Computed values

At the r2SCAN+rVV10 level, the reaction Zn-O + NH3 → Zn-NH2 + H-O of one molecule with one Zn-O bond in ZnSnO3 glass (at one 2.1 Å bond picked as typical, with the attacked Zn bonded to 6 O, and the leaving O to 3 Zn and 1 Sn at angles of 89°, 107° and 148° to the bond, before the molecule comes) (remark: a learned potential made the glass) shows a Bader charge on the attacked Zn atom of 1.35 e and a leaving O Bader charge of -1.26 e.